Formula; System; Method; Remark; Result
amorphous Ga-Zn-O with Ga:Zn = 1:1; "metal with a share of the trapped electrons at interstitial H (charge -1; with two electrons trapped on metals)"; r2SCAN ΔSCF; "not checked against measurements; a learned potential made the glass; without the cell's charged background, about 0.2 eV higher per unit of positive charge; some sites may ionize in a larger cell; most sites include a lasting rearrangement of the glass"; "average Zn 2p binding energy shift of the 5 Zn atoms coordinated by 2 O, with respect to the Zn average in the defect-free film 0.29 eV; average Zn 2p binding energy shift of the 22 Zn atoms coordinated by 3 O, with respect to the Zn average in the defect-free film -0.18 eV"
In-Ga-Zn oxide (amorphous, 1:3:6 metal atomic ratio); "Zn atom (with a share of the trapped electrons; neighbours O at 1.96, 2.02 and 2.03 Å; nearest metal Zn at 2.40 Å; 1.83 Å from the defect) at an O vacancy holding one H (charge -1; as H on metal; the missing O was bonded to 4 Zn; nearest metals Zn at 1.6 Å, Zn at 1.8 Å, Zn at 1.8 Å, Zn at 2.3 Å and Zn at 3.1 Å)"; r2SCAN ΔSCF; "not checked against measurements; a learned potential made the glass; metals trap two of the electrons, and in HSE06 such forms are almost never as stable as charge +1; without the cell's charged background, about 0.2 eV higher per unit of positive charge"; Zn 2p binding energy relative to the average for zinc in the defect-free film -0.32 eV
amorphous Ga-Zn oxide (Ga:Zn = 1:2); "Zn atom (neighbours O at 1.89, 1.95, 1.95 and 2.02 Å; nearest metal Zn at 2.75 Å), defect-free, quenched sample 7"; LAK ΔSCF on r2SCAN geometries; "not checked against measurements; a learned potential made the glass"; Zn 2p binding energy relative to the average for zinc in the defect-free film 0.14 eV
amorphous In-Zn-O with In:Zn = 1:2; "Zn atom (with a share of the trapped electrons; neighbours O at 1.94, 2.03 and 2.03 Å; nearest metal Zn at 2.47 Å; 1.72 Å from the defect) at an O vacancy (charge 0; the missing O was bonded to 5 Zn; nearest metals Zn at 1.7 Å, Zn at 1.8 Å, Zn at 2.0 Å, Zn at 2.1 Å and Zn at 2.5 Å)"; r2SCAN ΔSCF; "not checked against measurements; a learned potential made the glass; it may ionize in a larger cell"; Zn 2p binding energy relative to the average for zinc in the defect-free film -0.10 eV
InGaZnO4 in a low-density amorphous state at 5.24 g/cm³; "Zn atom (with a share of the trapped electrons; neighbours O at 2.01, 2.02 and 2.03 Å; nearest metal Zn at 2.56 Å; 1.86 Å from the defect) at an O vacancy with one H 3.7 Å away (charge -1; as H on metal; the missing O was bonded to 1 In and 2 Zn; the metals nearest to the vacant site are In at 1.7 Å, Zn at 1.8 Å, Zn at 1.9 Å, Zn at 2.5 Å and Zn at 3.2 Å)"; r2SCAN ΔSCF; "not checked against measurements; a learned potential made the glass; metals trap two of the electrons, and in HSE06 such forms are almost never as stable as charge +1; without the cell's charged background, about 0.2 eV higher per unit of positive charge"; Zn 2p binding energy relative to the average for zinc in the defect-free film 0.14 eV
amorphous Ga-Zn-O with Ga:Zn = 2:1; "Zn atom (neighbours O at 1.87, 1.92 and 1.93 Å; nearest metal Ga at 3.01 Å; 2.61 Å from the defect) at an O vacancy (charge +2; the missing O was bonded to 2 Ga and 1 Zn; nearest metals Zn at 2.6 Å, Zn at 3.0 Å, Ga at 3.1 Å, Ga at 3.2 Å and Ga at 3.6 Å)"; LAK ΔSCF on r2SCAN geometries; "not checked against measurements; a learned potential made the glass; without the cell's charged background, about 0.2 eV higher per unit of positive charge"; Zn 2p binding energy relative to the average for zinc in the defect-free film 1.01 eV
amorphous Ga-Zn-O with Ga:Zn = 1:5; "Zn atom (with a share of the trapped electrons; neighbours O at 2.02, 2.05 and 2.19 Å; nearest metal Zn at 2.45 Å; 3.25 Å from the defect) at an O vacancy holding one H (charge -1; as H on metal; the missing O was bonded to 2 Ga and 1 Zn; nearest metals Ga at 1.6 Å, Zn at 2.0 Å, Ga at 2.9 Å, Zn at 3.0 Å and Zn at 3.3 Å)"; LAK ΔSCF on r2SCAN geometries; "not checked against measurements; a learned potential made the glass; metals trap two of the electrons, and in HSE06 such forms are almost never as stable as charge +1; without the cell's charged background, about 0.2 eV higher per unit of positive charge"; Zn 2p binding energy relative to the average for zinc in the defect-free film 0.01 eV
amorphous In-Ga-Zn oxide (In:Ga:Zn = 2:1:3); "Zn atom (with a share of the trapped electrons; neighbours O at 1.90 and 2.01 Å; nearest metal In at 2.55 Å; 1.17 Å from the defect) at an O vacancy (charge 0; the missing O was bonded to 1 In and 2 Zn; nearest metals Zn at 1.2 Å, In at 1.8 Å, Zn at 2.5 Å, Zn at 3.3 Å and Zn at 3.3 Å)"; LAK ΔSCF on r2SCAN geometries; "not checked against measurements; a learned potential made the glass"; Zn 2p binding energy relative to the average for zinc in the defect-free film 0.58 eV